Si–O bond cleavage in Si(OSiH3)(OH)2-OSiH3 (a cluster model of SiO2) by OH⁻ in aqueous solution, 4 added explicit waters, c(etchant) = 1 mol/L, along the associative path; ωB97M-V/C-PCM//B3LYP-D4 (remark: this method missed its lab check); free energy of the pre-reaction complex with respect to the isolated reactants at 25 °C -21.0 kJ/mol; relative Gibbs energy of TS1 (Si-O bond forming and H transfer, 25 °C, separated reactants taken as zero) 38.8 kJ/mol; Gibbs free energy change for forming the intermediate adduct from the separated reactants at 25 °C -2.5 kJ/mol; relative free energy of TS2 at 25 °C (Si-O cleavage, separated reactants taken as zero) 25.8 kJ/mol; Gibbs free energy of the product complex relative to the separated reactants at 25 °C -20.3 kJ/mol
cleavage of the Si–O bond by H3PO4 in water for the Si(OH)2F-OSi(OH)3 cluster model of SiO2, 6 added explicit waters, c(etchant) = 1 mol/L, along the associative path; PBE0-D3(BJ)/SMD//B3LYP-D4 (remark: this method missed its lab check); free energy of the pre-reaction complex with respect to the isolated reactants at 25 °C -6.6 kJ/mol; G(TS1) − G(separated reactants) for Si–O formation at 25 °C 30.4 kJ/mol; relative free energy ΔG of the adduct IM1 at 25 °C (separated reactants taken as zero) 19.7 kJ/mol; free energy of the hydrogen-transfer transition state TS2 with respect to the isolated reactants at 25 °C 48.8 kJ/mol; free energy of intermediate 2 (an adduct) with respect to the isolated reactants at 25 °C 49.9 kJ/mol; G(TS3, Si-O breaking) − ΣG(isolated reactants) at 25 °C 53.0 kJ/mol
aqueous-phase reaction of H2O with SiH(SiH3)2-SiH3 (Si cluster model) that breaks the Si-Si bond, 1 M etchant, no further explicit water, direct path not via an adduct; DLPNO-CCSD(T)/CBS//B3LYP-D4 plus ωB97M-V/SMD solvation (remark: this method missed its lab check); free energy of the pre-reaction complex with respect to the isolated reactants at 25 °C 9.5 kJ/mol; relative free energy of the transition state with respect to the separated reactants, Si-O forms, Si-Si breaks and H transfers, 25 °C 194.2 kJ/mol; Gibbs free energy of the product complex relative to the separated reactants at 25 °C -26.1 kJ/mol
the aqueous cleavage of the Sn-O bond of Sn(OH)3-OSn(OH)3 (a cluster model of SnO2) by H3PO4, 6 further explicit waters, etchant at 1 mol/L, a path on which the metal first binds the new group; PBE0-D3(BJ)/SMD//B3LYP-D4 (remark: this method missed its lab check; includes the metal's uptake of water; the metal may hold too few waters; forms with a further bridge, which can be much lower, were left out); free energy of the pre-reaction complex with respect to the isolated reactants at 25 °C -107.2 kJ/mol; G(TS1) − G(separated reactants) for Sn–O formation at 25 °C -61.6 kJ/mol; G_rel of the intermediate after coordination of a new non-water ligand to the metal and before bond cleavage (25 °C, reference: separated reactants) -108.4 kJ/mol; Gibbs energy of the second transition state relative to the separated reactants, Sn–O forms and Sn–O breaks, 25 °C -42.4 kJ/mol; Gibbs free energy of the product complex relative to the separated reactants at 25 °C -89.9 kJ/mol
the aqueous cleavage of the Sn-O bond of Sn(CH3)(OH)2-OSn(OH)2CH3 (a cluster model of a tin-oxo resist) by NH3, 3 further explicit waters, etchant at 1 mol/L, a path on which the metal first binds the new group; PBE0-D3(BJ)/SMD//B3LYP-D4 (remark: this method missed its lab check; includes the metal's uptake of water; the metal may hold too few waters; forms with a further bridge, which can be much lower, were left out); free energy of the pre-reaction complex with respect to the isolated reactants at 25 °C -10.3 kJ/mol; G_rel of the intermediate after coordination of a new non-water ligand to the metal and before bond cleavage (25 °C, reference: separated reactants) -26.9 kJ/mol; relative free energy of TS2 at 25 °C (Sn-O cleavage, separated reactants taken as zero) 1.0 kJ/mol; Gibbs free energy of the product complex relative to the separated reactants at 25 °C -7.4 kJ/mol
aqueous HF2⁻ etching of the Si-O bond of Si(CH3)2-O in the ring cluster Si(CH3)2O(SiH2O) (model of a low-k organosilicate dielectric), 3 added explicit waters, c(etchant) = 1 mol/L, along the associative path; ωB97M-V/C-PCM//B3LYP-D4 (remark: this method missed its lab check); free energy of the pre-reaction complex with respect to the isolated reactants at 25 °C 34.1 kJ/mol; relative Gibbs energy of TS1 (Si-F bond forming and H transfer, 25 °C, separated reactants taken as zero) 36.1 kJ/mol; Gibbs free energy change for forming the intermediate adduct from the separated reactants at 25 °C 12.3 kJ/mol; Gibbs free energy of the product complex relative to the separated reactants at 25 °C -75.0 kJ/mol
cleavage of the Ga–As bond by H3PO4 in water for the Ga(OH)2(H2O)-AsH2 cluster model of GaAs, 6 extra explicit H2O, [etchant] = 1 M, incoming ligand coordinates to the metal first; ωB97M-V/SMD//B3LYP-D4 (remark: this method missed its lab check; includes the metal's uptake of water; the metal may hold too few waters); free energy of the pre-reaction complex with respect to the isolated reactants at 25 °C -18.8 kJ/mol; G(TS1) − G(separated reactants) for Ga–O formation at 25 °C 5.1 kJ/mol; ΔG(INT1) at 25 °C relative to separated reactants (scissile bond intact, incoming non-water ligand coordinated to the metal) -35.9 kJ/mol; free energy of the hydrogen-transfer transition state TS2 with respect to the isolated reactants at 25 °C 45.4 kJ/mol; Gibbs free energy change at 25 °C from the separated reactants to the second intermediate, with the bond intact and a new non-water ligand on the metal center -6.6 kJ/mol; Gibbs free energy of the product complex relative to the separated reactants at 25 °C -30.4 kJ/mol
SiH2(GeH3)-H cluster modelling SiGe, with its Si-H bond oxidized by H2O2 + NH3 in aqueous solution, 1 mol dm⁻³ preassociated etchant, 3 further water molecules treated explicitly, oxidation in more than one elementary step; ωB97M-V/SMD//B3LYP-D4 (remark: this method missed its lab check); free energy of the pre-reaction complex with respect to the isolated reactants at 25 °C 26.3 kJ/mol; G(TS1) − G(separated reactants) for Si–O formation at 25 °C 58.5 kJ/mol; Gibbs free energy change for forming the intermediate adduct from the separated reactants at 25 °C 54.3 kJ/mol; ΔG(TS2) vs. separated reactants (H–O forming, Si–H and O–O breaking, 25 °C) 113.5 kJ/mol; Gibbs free energy of the product complex relative to the separated reactants at 25 °C -390.2 kJ/mol
aqueous CH3C(O)OOH oxidation of Si-C in Si(OSiH3)(OH)2-CH3, a cluster model for low-k organosilicate glass, microsolvated by 3 additional H2O, c(etchant) = 1 mol/L, oxidation in multiple steps; r²SCAN-D4/SMD//B3LYP-D4 (remark: this method missed its lab check); free energy of the pre-reaction complex with respect to the isolated reactants at 25 °C 13.4 kJ/mol; free energy of TS1 with respect to the isolated reactants at 25 °C (Si–O formation with 4 H transfers) 90.7 kJ/mol; Gibbs free energy change for forming the intermediate adduct from the separated reactants at 25 °C 57.8 kJ/mol; Gibbs energy of the second transition state relative to the separated reactants (C-O forms, Si-C breaks, O-O breaks and 3 H transfers, 25 °C) 95.7 kJ/mol; Gibbs free energy of the product complex relative to the separated reactants at 25 °C -316.4 kJ/mol
aqueous oxidation of the Si-Si bond of SiH(OSiH3)2-SiH3 (a cluster model of silicon's native oxide) by ClO⁻, microsolvated by 3 additional H2O, c(etchant) = 1 mol/L, oxidation in multiple steps; r²SCAN-D4/SMD//B3LYP-D4 (remark: this method missed its lab check); free energy of the pre-reaction complex with respect to the isolated reactants at 25 °C 31.9 kJ/mol; G(TS1) − G(separated reactants) for Si–O formation at 25 °C 35.1 kJ/mol; Gibbs free energy change for forming the intermediate adduct from the separated reactants at 25 °C 11.6 kJ/mol; Gibbs energy of the second transition state relative to the separated reactants (Si-O forms, Si-Si breaks and O-Cl breaks, 25 °C) 7.3 kJ/mol; Gibbs free energy of the product complex relative to the separated reactants at 25 °C -485.8 kJ/mol
the aqueous cleavage of the Si-N bond of SiF3-N(SiH3)2 (a cluster model of silicon nitride) by H3PO4, 1 further explicit water, etchant at 1 mol/L, associative path; ωB97M-V/SMD//B3LYP-D4 (remark: this method missed its lab check); free energy of the pre-reaction complex with respect to the isolated reactants at 25 °C 25.8 kJ/mol; G(TS1) − G(separated reactants) for Si–O formation at 25 °C 28.3 kJ/mol; relative free energy ΔG of the adduct IM1 at 25 °C (separated reactants taken as zero) 14.7 kJ/mol; free energy of the hydrogen-transfer transition state TS2 with respect to the isolated reactants at 25 °C 42.6 kJ/mol; free energy of intermediate 2 (an adduct) with respect to the isolated reactants at 25 °C 12.2 kJ/mol; G(TS3, Si-N breaking) − ΣG(isolated reactants) at 25 °C 25.8 kJ/mol
the aqueous cleavage of the Ge-O bond of Ge(GeH3)3-OH (a cluster model of germanium) by OH⁻, 3 further explicit waters, etchant at 1 mol/L, associative path; ωB97M-V/C-PCM//B3LYP-D4 (remark: this method missed its lab check); free energy of the pre-reaction complex with respect to the isolated reactants at 25 °C 11.2 kJ/mol; Gibbs free energy change for forming the intermediate adduct from the separated reactants at 25 °C 29.6 kJ/mol; G(TS2) − G(separated reactants) for Ge–O bond breaking with H transfer at 25 °C 28.7 kJ/mol; Gibbs free energy of the product complex relative to the separated reactants at 25 °C 9.2 kJ/mol